Simulation summary

At the DFT-r2SCAN level, Zr$_3$GeO$_8$ [Immm] ([010] axis strained uniaxially by -2%) shows a calculated lowest direct band-gap energy E$_{dir}$ of 2.618 eV.
At the rSCAN level, cubic LaNiO$_3$ (external pressure of 3 GPa) (remark: doubtful) shows a near-Fermi-level density of states (DOS, window half-width ≈ 0.2 eV) of 0.222 states/eV per atom.
According to RPBE, TiSiO$_4$ [Cmmm] ([100] axis strained uniaxially by -0.75%) has a volume per atom of 10 Å^3/atom.
At the DFT-PBEsol level, Mn$_2$FePd$_9$ [P4/mmm] (keeping the Mn$_2$FeNi$_9$ lattice) shows a near-Fermi-level density of states (DOS, window half-width ≈ 0.4 eV) of 0.841 states/eV per atom, a spin polarisation near the Fermi level of 12.31 % and a maximum spin magnetic moment on a single atom of 3.329 μ_B.
At the r²SCAN+D3(BJ) level, In$_4$Ga$_4$SSe$_7$ [P3m1] shows a lattice parameter a of 3.860 Å, a unit-cell parameter c of 32.95 Å, a density ρ of 5.167 g/cm3 and a mean nearest-neighbour distance of 2.529 Å.
According to rSCAN, Mn$_3$AlC [Pm-3m] (alternating spin-up and spin-down (111) planes) has a near-Fermi-level density of states (DOS, window half-width ≈ 0.4 eV) of 0.707 states/eV per atom and a maximum spin magnetic moment on a single atom of 1.974 μ_B. In experiments on Mn3AlC (perovskite type, Pm-3m), the ordered moment is 1.25 μB (for Mn).
According to SCAN, Zn$_3$InGaO$_6$ [R3m] (remark: doubtful: it includes the strain energy of another functional's geometry) has an enthalpy of formation of -1.6 eV per atom.
According to WC, GdInN$_2$ [R-3m] (biaxially strained by +1% in the (0001) plane) has a maximum spin magnetic moment on a single atom of 6.900 μ_B.
At the DFT-PBE level, TaVN$_2$ [P3m1] shows a volume per atom of 12 Å^3/atom.
According to rev-vdW-DF2, VTiSSe$_3$ [P3m1] has a near-Fermi-level density of states (DOS, window half-width ≈ 0.2 eV) of 0.430 states/eV per atom, a spin polarisation near the Fermi level of 19.04 % and a maximum spin magnetic moment on a single atom of 0.976 μ_B.
According to DFT-r2SCAN, W$_3$MoO$_{12}$ [P4] has a calculated lowest direct band-gap energy E$_{dir}$ of 1.150 eV.
At the RPBE+D3 level, Na2Zn2CSe [P4mm] (remark: doubtful: it includes the strain energy of another functional's geometry) shows an enthalpy of formation of -0.1 eV per atom.